First-principles data

Within DFT-PBEsol, ilmenite-type ZnTiO3 [R-3] (+1.5% uniaxial strain along [0001]) is found to have a total energy per atom referenced to zero strain of 1.479 meV atom⁻¹ and a σ (uniaxial, tension positive) of 3.096 GPa.
cubic Ru3Nb [Pm-3m, no. 221] (keeping the NbNi3 lattice) was studied in MACE-MPA-0 (machine-learned potential), where its min. optical phonon freq. at Γ (imag. as negative) equals 186.6 cm⁻¹.
Within DFT-r2SCAN, SrIn2 [P4/nmm] is found to have a density of electronic states g(E) within roughly 0.2 eV on either side of the Fermi level of 0.230 states/eV per atom and a resistivity–mean free path product in the basal plane of 27.84 10⁻¹⁶ Ω m².
trigonal Sb2AlP2As [P-3m1, no. 164] was studied in DFT-PBEsol (remark: doubtful: the k-mesh, or the interpolation on it, may be too coarse), where its density of electronic states g(E) within roughly 0.2 eV on either side of the Fermi level equals 0.380 states/eV per atom.